Task: estimate the r2SCAN result for MnSc8In22TcS48 [No. 146].
Answer: D$_{calc}$ 4.35 g/cm^3 and atomisation energy per atom 4.03 eV/atom

Task: estimate the r2SCAN+rVV10 result for KPaO$_{3}$ [Pm$\bar{3}$m].
Answer: atomic volume 16 A^3/atom

Task: estimate the r2SCAN result for Y$_{3}$Cu$_{5}$ [P$\bar{6}$2m].
Answer: formation energy -0.2 eV/atom

In experiments on HfO2 (monoclinic, P21/c), the formation enthalpy is -1144 kJ/mol, or -3.953 eV/atom.
Q: What does HSE06+D3 give for HfO$_{2}$ [P6$_{3}$/mmc]?
A: The formation energy is -2.8 eV/atom.

Q: What does r2SCAN+rVV10 give for MgBe$_{2}$P$_{2}$ [P$\bar{3}$m1]?
A: The D$_{calc}$ is 2.44 g/cm^3, the decomposition energy ΔE$_{d}$ (compound minus competing phases) is -89 meV per atom and the atomisation energy per atom is 3.92 eV/atom.

Task: estimate the r2SCAN result for the (110) surface of Mg$_{9}$MnO$_{10}$ [Cmmm].
Answer: surface energy σ 1.3 J/m²

Task: estimate the r2SCAN result for Y3Ni2RhAs3 [Cmcm].
Answer: shear modulus 49 GPa and Young's modulus 130 GPa

Task: estimate the r2SCAN+rVV10 result for Rb2Sb3 [Fmmm].
Answer: atomic volume 42 A^3/atom

Q: What does r2SCAN give for the (110) surface of SrPd$_{3}$Ti$_{4}$O$_{12}$ [Im$\bar{3}$]?
A: The surface energy σ is 1.1 J/m².

Task: estimate the r2SCAN+D4 result for LiB$_{26}$N$_{26}$ [R$\bar{3}$] (remark: the magnetic order is undecided).
Answer: highest magnetic moment on any atom 0.02 μB, μ$_{0M}$ 0.02 T and unsigned degree of spin polarisation at E$_{F}$ 32 %

Q: What does RPBE give for the (0001) surface of LiTi9Ta4NS25 [P3] (slab: large) (remark: relaxed again to a c axis 13% longer than its try's)?
A: The ΔE_H (RPBE) is -0.14 eV, the *OH adsorption energy ΔE from RPBE is 1.03 eV and the RPBE adsorption energy difference ΔE_H − ΔE_OH is -1.17 eV.

Task: estimate the r2SCAN+rVV10 result for Ba3Ag2O2 [Pnma].
Answer: magnetic moment 0.0 μB per atom

Q: What does HSE06 give for LiBa$_{2}$Mg$_{2}$Al$_{5}$N$_{8}$ [P$\bar{1}$]?
A: The calculated bandgap energy is 3.6 eV.

Q: What does r2SCAN give for YNi$_{3}$Cu$_{2}$ [P6/mmm]?
A: The magnetic moment is 0.0 μB per atom.

In the lab, MgSe (zinc blende, F-43m) shows a band gap of 4.05 eV (300 K).
Task: estimate the HSE06 result for MgSe [P63/mmc].
Answer: calculated bandgap energy 3.1 eV

Task: estimate the r2SCAN result for MnFe$_{4}$Si$_{3}$ [Im$\bar{3}$m].
Answer: D$_{calc}$ 7.25 g/cm^3, decomposition energy ΔE$_{d}$ (compound minus competing phases) 44 meV per atom, atomisation energy per atom 4.73 eV/atom and DOS at E$_{F}$ 0.27 per eV per atom

Q: What does r2SCAN give for Cs$_{5}$Rb$_{10}$Cu$_{15}$SbO$_{4}$(AsO$_{4}$)$_{9}$ [Cm]?
A: The D$_{calc}$ is 4.43 g/cm^3, the decomposition energy ΔE$_{d}$ (compound minus competing phases) is 50 meV per atom and the atomisation energy per atom is 4.01 eV/atom.

Q: What does r2SCAN give for the (311) surface of ScNi$_{4}$Ge [F$\bar{4}$3m] (nonmagnetic calculation)?
A: The surface energy σ is 1.8 J/m².

Q: What does DD-r2SCANH with spin-orbit coupling give for Li$_{3}$Cd$_{2}$SbO$_{6}$ [Fddd]?
A: The minimum direct energy gap less the fundamental gap with the dielectric-dependent hybrid DD-r²SCANH is 0.13 eV.

Q: What does an optimally tuned hybrid (PBE-based) give for MoB2S4 [P-6]?
A: The tuned SR EXX fraction is 31.4 % and the position variance ⟨r²⟩ − ⟨r⟩² of the tuning Wannier function is 1.75 Å².

Q: What does r2SCAN+rVV10 give for Na4BaTi2Si10B2O30 [P-1]?
A: The atomic volume is 12 A^3/atom.

Task: estimate the r2SCAN+rVV10 result for K$_{3}$TbBr$_{6}$ [P2$_{1}$/c].
Answer: atomic volume 35 A^3/atom

Q: What does r2SCAN give for the (103) surface of YNi$_{2}$Si$_{2}$ [I4/mmm] (nonmagnetic calculation)?
A: The workfunction is 4.1 eV.

Task: estimate the r2SCAN+rVV10 result for ZnHfN$_{2}$ [P3m1].
Answer: atomic volume 12 A^3/atom

Q: What does r2SCAN give for Al$_{6}$TeO$_{12}$ [R$\bar{3}$]?
A: The bulk modulus is 235 GPa.

Task: estimate the r2SCAN+rVV10 result for Ge$_{3}$I$_{4}$Br$_{2}$ [C2/m].
Answer: D$_{calc}$ 4.84 g/cm^3, decomposition energy ΔE$_{d}$ (compound minus competing phases) 12 meV per atom and atomisation energy per atom 2.71 eV/atom

Q: What does r2SCAN give for the (010) surface of YSc$_{7}$V$_{7}$O$_{28}$(NO$_{4}$) [Fmm2]?
A: The surface energy σ is 0.5 J/m².

Task: estimate the r2SCAN result for LaNiO$_{2}$ [P4/mmm].
Answer: bulk modulus 160 GPa

Q: What does r2SCAN+rVV10 give for Cd$_{8}$BeTe$_{9}$ [C222]?
A: The hydrogenic donor binding energy is 3.3 meV, the donor Bohr radius is 111.0 Å and the static permittivity ε$_{s}$ in the screened Coulomb potential of a point charge is 19.6.

Q: What does a learned potential, on slabs that it relaxed and DFT didn't give for Zr2InCBi [P-3m1, no. 164]?
A: The area-weighted surface energy of the Wulff shape (MLIP-relaxed slabs, no DFT relaxation) is 0.46 J/m², the area fraction of the dominant facet family in the Wulff shape (MLIP-relaxed slabs, no DFT relaxation) is 77 %, the flatness of the Wulff construction from slabs optimized with a machine-learned interatomic potential and not with DFT is 6.63, the elongation of the Wulff polyhedron based on surface slabs relaxed by a machine-learned force field instead of DFT is 1 and the equilibrium morphology sphericity (slabs optimised by ML potential, not by DFT) is 0.53.

Task: estimate the HSE06 result for TiGeBAsO$_{8}$ [P3$_{1}$].
Answer: formation energy -2.0 eV/atom

Task: estimate the PBEsol result for ScAl [Pm$\bar{3}$m].
Answer: bulk modulus 79 GPa